Computed values

Rb2BaCd2O4 (space group C2/m) by MS1 -> volume per atom 21.8 Å3/atom
In3Al3PN5 (space group P3m1) by r2SCAN -> volume per atom 14.2 Å3/atom